DFT results

* YbNiC<sub>2</sub> (space group #38), neutral V<sub>Yb</sub>, 32-atom cell, from the pure elements: PET-OMat-S (machine-learned potential) formation energy E<sub>f</sub> 3.30 eV
* Cs<sub>3</sub>MnI<sub>5</sub> (space group #140), neutral V<sub>I</sub> (next to 6 Cs), 36-atom cell, from the pure elements: r2SCAN+rVV10 (remark: doubtful: it includes the strain energy of another functional's geometry) formation energy E<sub>f</sub> 3.64 eV
* Ta<sub>2</sub>Nb<sub>3</sub>C<sub>2</sub>N<sub>3</sub> (space group #156), neutral C<sub>i</sub>, 40-atom cell, from the pure elements: PET-OMat-S (machine-learned potential) formation energy E<sub>f</sub> 2.14 eV
* Pt2SSe3, neutral Se vacancy (site 6 of 6) in a sheet, 36-atom cell, from the pure elements: TM (remark: doubtful: it includes the strain energy of another functional's geometry) formation energy E<sub>f</sub> 2.19 eV
* V<sub>6</sub>IrGa (space group #200), neutral Vac<sub>V</sub>, 32-atom cell, from the pure elements: hybrid DFT (HSE06) (remark: doubtful: it includes the strain energy of another functional's geometry) formation energy E<sub>f</sub> 3.20 eV
* Ag<sub>4</sub>Cu<sub>3</sub> (space group #107), neutral V<sub>Ag</sub> (next to 8 Ag and 5 Cu), 35-atom cell, Ag-rich: DFT (PBEsol) formation energy E<sub>f</sub> 1.13 eV
* CrZnSF<sub>5</sub> (space group #1), neutral V<sub>F</sub> (site 8 of 10), 32-atom cell, from the pure elements: DFT (PBEsol) (remark: doubtful: a label or description may not fit the structure that was computed) formation energy E<sub>f</sub> 2.53 eV
* Mg<sub>11</sub>YCu (space group #12), neutral Y<sub>Cu</sub>, 52-atom cell, from the pure elements: PET-OMAD-S (machine-learned potential) formation energy E<sub>f</sub> 1.21 eV